formula; case; method; remark; result
melt-quenched Al2O3 thin film on MnP-type PtSi(010); layer areal density 49 atoms/nm², average of 2 samples, 134 Å² in-plane cell; DFT (r2SCAN); a learned potential made the layer; "d(Pt–Al), mean over bonds between added atoms and substrate 2.58 Å; d(Si–Al), mean over bonds between added atoms and substrate 2.62 Å; d(Si–O), mean over bonds between added atoms and substrate 1.68 Å"
β-Si3N4(0001) with surface densities of 6.0 nm⁻² for NH2 and 6.0 nm⁻² for NH; "band of the antisymmetric N-H stretch of hydrogen-bonded NH2 bonded to Si (one mode per cell) at the reacting site before the step N-MoF5* + NH3 → N-MoF4(NH2)* + HF (earlier: MoF6 binds at N-H and loses F as HF; one surface proton had also moved), simulation cell of 1.5 nm²"; r²SCAN+rVV10; "such values missed their lab check in r2SCAN+rVV10; rough for a hydrogen-bonded group"; ν_anh (Morse estimate) 3416 cm⁻¹
the aqueous conversion of [Ce(SO4)2(OH)(H2O)3]⁻ (distorted dodecahedral, singlet, ligand bound by 4 sulfuryl O) to [Ce(SO4)2(OH)(H2O)3]⁻ (pentagonal bipyramidal, singlet, ligand bound by 3 sulfuryl O); ligand, in any protonation state: sulfate; ωB97M-V/SMD//B3LYP-D4 with no outer waters; not checked against measurements; standard Gibbs energy change (ΔG°, 25 °C) 12.8 kJ mol⁻¹
SrTiO3-based perovskite alloy with 2 La on the Sr sublattice and 2 Sc on the Ti sublattice per 8 formula units; disorder modeled by one SQS, zero external stress, Cc space group, a ≤ b ≤ c in pseudocubic notation; PBEsol on r²SCAN+rVV10 geometries; this method missed its lab check; "optical dielectric constant along the a axis 5.68; ion-clamped dielectric constant along b 5.68; high-frequency dielectric constant along c 5.68"
NH2 adsorption complex on OH-covered amorphous SiO2, with 4.1 OH groups/nm²; molecularly adsorbed at 0.69 per nm²; rev-vdW-DF2//r²SCAN+rVV10; "the same calculation in r2SCAN+rVV10 missed its lab check; one small patch, and a learned potential made the glass; the surface is metastable, as it has a lower form"; adsorption energy (negative if bound) -0.72 eV
amorphous oxide of Ga and Zn in the atomic ratio 5:1; "O atom (bonded to 2 Ga and 1 Zn; 2.77 Å from the defect) at an O vacancy holding one H (charge +1; as H on metal; the missing O was bonded to 2 Ga and 2 Zn; nearest metals Ga at 1.9 Å, Zn at 2.0 Å, Zn at 2.3 Å, Ga at 2.4 Å and Ga at 3.2 Å)"; HSE06 on r²SCAN geometries; "such values missed their lab check; a learned potential made the glass"; nuclear quadrupole coupling constant C_Q of ¹⁷O 5.87 MHz
CH3NC(CH3)NC(ads) → CH2NC(CH3)NC(ads) + H(ads) on the Ir(111) surface; -; optB88-vdW//rev-vdW-DF2; not checked against measurements; ΔE of reaction with adsorbates at infinite separation -0.32 eV
alpha-germanium; substitutional vanadium atom, net charge: -1, number of unpaired electrons: 2; hybrid DFT (HSE06); "from a small supercell, whose images affect the defect strongly; one k-point may split these falsely by several percent"; "on-site spring constant k_min of vanadium in the most compliant direction 11.6 eV/Å²; on-site force constant of V along the intermediate principal axis 11.6 eV/Å²; on-site force constant of V along the stiffest direction 12.4 eV/Å²"
isolated system of one neutral silicon atom and one neutral hafnium atom; lowest state found, E_int/Vnn, with Vnn the nuclear repulsion energy; scalar-relativistic r²SCAN; not checked against measurements; "Coulomb screening function at an internuclear distance of 0.25 Å 0.163; Coulomb screening function at an internuclear distance of 0.3 Å 0.124; Coulomb screening function at an internuclear distance of 0.35 Å 0.0965; Coulomb screening function at an internuclear distance of 0.4 Å 0.0767; Coulomb screening function at an internuclear distance of 0.45 Å 0.0615; Coulomb screening function at an internuclear distance of 0.5 Å 0.0494"
bond-breaking step HCOOH* → COOH* + H* on chlorine-precovered molybdenum (110), 5.3 Cl nm⁻²; A = 1.12 nm²; r²SCAN+rVV10//rev-vdW-DF2; "the same calculation in rev-vdW-DF2 missed its lab check on clean surfaces' barriers; the layer rearranges into a higher form than its reference, and a lower one may exist; the barrier may be too high, as the path starts above the reactants' lowest state"; activation energy from the adsorbed reactant 0.29 eV
one Ag atom filling a single Ni vacancy 2.1 Å beneath the Al/Ni-terminated (110) facet of NiAl; -; RPBE on rescaled rev-vdW-DF2 geometries; the same calculation in rev-vdW-DF2 missed its lab check on pure metals; "reaction energy for substituting Ag for Ni, consuming solid Ag and forming ferromagnetic solid Ni 1.56 eV; energy change on moving the impurity to this site from an equivalent site 4.2 Å below the surface -0.16 eV"
Si(111), with one H on each top Si atom; reaction Si-H* + InMe3 → Si-InMe2* + CH4 (ligand exchange on a hydrogen-ended surface), 1.15 nm² cell; transition-state theory on HSE06-D3(BJ)//r²SCAN+rVV10 with a ωB97M-V cluster correction; not checked against measurements; "log10 of the number of barrier crossings per second per free site from the gas at 1 Torr and 100 °C -12.7; log10 of the number of barrier crossings per second per free site from the gas at 1 Torr and 200 °C -9.9; log10 of the number of barrier crossings per second per free site from the gas at 1 Torr and 300 °C -8.1; log10 of the number of barrier crossings per second per free site from the gas at 1 Torr and 400 °C -6.8; log10(kf/s⁻¹) at 100 °C starting from the adsorbed pre-reaction complex -7.5; log10(kf/s⁻¹) at 200 °C starting from the adsorbed pre-reaction complex -3.5"
In-substituted anatase TiO2 with 2 In on the Ti sublattice and 1 vacancy on the O sublattice per 8 f.u.; energetically preferred among sampled configurations, mechanically free, P1 structure, axes a ≤ b of the anatase parent cell; PBEsol on r²SCAN+rVV10 geometries; "not checked against measurements; the anatase cell is probably only metastable; the anatase cell is partly reconstructed"; "average BEC of O along a -2.60 e; average Born effective charge of O along the b axis -2.41 e; mean oxygen Born dynamical charge along c -2.53 e"
Ti(N(CH3)2)2(NH3) adsorbed on N/Ti-terminated TiN(100); -; optB88-vdW//rev-vdW-DF2; the same calculation in rev-vdW-DF2 missed its lab check; ΔE_form (ref. Ti(s), CH4(g), NH3(g), H2(g)) 0.49 eV
HfI4 on clean NiSi(010) (Pnma setting, b the shortest axis); molecularly adsorbed at 0.89 per nm²; r²SCAN+rVV10; "partly dissociated, with a bond stretched by over 18%; the thin slab distorts; the surface is metastable, as it has a lower form; at best metastable, as a reacted form is lower in r2SCAN+rVV10"; "shortest adsorbate–surface Hf–Ni distance 2.80 Å; shortest adsorbate–surface Hf–Si distance 2.62 Å; shortest adsorbate–surface I–Si distance 2.63 Å; shortest adsorbate–surface I–Ni distance 2.62 Å; largest adsorption-induced change in Hf-I bond length 0.600 Å"
Rh(110) substrate with a pseudomorphic Ti coating; -; rev-vdW-DF2; the same calculation in r2SCAN+rVV10 missed its lab check on wetting; "formation energy per atom of monolayer 1 relative to the unstrained bulk metal (negative = wetting) -1.52 eV; energy per atom to add ML 2, referenced to strain-free bulk metal 0.40 eV; energy per atom to add ML 3, referenced to strain-free bulk metal -0.06 eV; change in surface free energy from the first ML at 0 K, with the metal chemical potential set to the bulk metal -2.37 J m⁻²; first-layer binding energy per atom with respect to isolated gas-phase atoms (positive if bound) 6.90 eV; E_buried − E_overlayer per film atom, for the first monolayer under the top substrate layer -0.48 eV"
CF2O(ads) → CF2(ads) + O(ads) on the Cu(111) surface; -; r²SCAN+rVV10//rev-vdW-DF2; the same calculation in rev-vdW-DF2 missed its lab check; "activation energy from the adsorbed reactant 1.25 eV; ETS relative to the gas-phase reactant 0.99 eV"
one F atom on free-standing monolayer h-BN with a four-atom hole (one N and its three neighbours) whose 6 rim atoms are replaced by O; translocation transition state; HSE06-D3(BJ) on r²SCAN+rVV10 geometries; -; "net spin moment 1 μ_B; computed Γ-point band gap (68-atom sheet supercell) 2.15 eV"
Ru(0001), with a quarter layer of O in hcp hollows (2×2); C atom (bonded to 3 H and C) of intact adsorbed RuCpEt(CO)2, coverage 0.99 per nm²; RPBE ΔSCF on r²SCAN+rVV10 geometries; "not checked against measurements; at best metastable, as a reacted form is lower; the hole is probably overscreened in this small cell"; core-level C 1s binding-energy shift (relative to C bonded to 3 H and C in gaseous RuCpEt(CO)2, after adding the adsorbate-free surface's work function) -0.35 eV
4H-silicon carbide; C–C defect pair (C_i–C_i), 4H polytype, charge +2, Cs symmetry, atom: the other of the defect's two C, with 2 C and 2 Si as neighbours; DFT (r2SCAN); -; "on-site force constant along the stiffest axis (all other atoms fixed) 75.7 eV/Å²; intermediate principal value of the onsite force-constant tensor Φii (all other atoms clamped) 33.4 eV/Å²; on-site IFC (softest axis, other atoms fixed) 6.50 eV/Å²"
initially bare AlN(10-10), after replacing 4.3 N per nm² by 3 Cl each; removal of one surface atom as AlCl3(g), cell area 0.93 nm²; RPBE//r²SCAN+rVV10; "not checked against measurements; a rebuilt layer, which a real surface needn't reach; an upper bound"; energy cost of removal at the easiest site found, with any ligands abstracted from the surface -0.08 eV
pristine am-InGaZnO4 surface; "C atom (in C4H10Ga; bonded to 3 H and C; one of 2 alike) of reacted GaEt3 (split into C4H10Ga (on O) and C2H5 (on Ga)), surface coverage 0.86 nm⁻²"; PBEsol ΔSCF on r²SCAN+rVV10 geometries; "not checked against measurements; one small patch, and a learned potential made the glass; other products may be lower"; BE(C 1s) − BE(C 1s of C bonded to 3 H and C in gaseous GaEt3) -0.50 eV
gas-phase reaction MoO2Br2 + Si(OH)2(OSiH3)2 → MoO(OSi(OH)(OSiH3)2)(OH)Br2; "second reactant: a molecular model of a geminal silanol; surface modeled: silica"; ωB97M-V//ωB97X-D3(BJ); not checked against measurements; enthalpy of the singlet transition state relative to the separated reactants at 298 K 60.8 kJ mol⁻¹
bare RuAl(110); "surface Al atom (bonded to 6 Ru and 3 Al, and to N, C and Co of the adsorbate; 0.2 Å below the adsorbate-free surface's top heavy atom) beside intact adsorbed Co(CO)3(NO), coverage 1.00 per nm²"; r²SCAN ΔSCF on r²SCAN+rVV10 geometries; "its lab check passed, but had no case like this; at best metastable, as a reacted form is lower"; "ΔBE(Al 2p3/2) vs. the substrate peak 0.79 eV; Al 2p3/2 initial-state shift vs. the substrate line 0.79 eV; screening component of the substrate-referenced aluminum 2p3/2 binding-energy shift 0.00 eV"